Computed values

hydroxylated m-HfO2 (001) surface, bridging OH density 7.6 nm⁻², etch step *Hf + *OH + HF(g) → *Hf-F + H2O(g) (HF turning OH into H2O), periodic surface cell, 1.06 nm² in area
functional: r2SCAN+rVV10
hafnium-fluorine distance in the transition-state geometry, for the bond that forms: 2.44 angstrom
oxygen-hydrogen distance in the transition-state geometry, for the bond that forms: 1.30 angstrom
interatomic F-H distance in the activated complex (bond cleaved by the reaction): 1.06 angstrom
O-Hf interatomic distance at the saddle point, shorter of two bonds the reaction breaks: 2.14 angstrom
O–Hf distance at the saddle point, longer of two bonds broken by the reaction: 2.42 angstrom
lower limit of the imaginary vibrational frequency at the transition state: 75 cm-1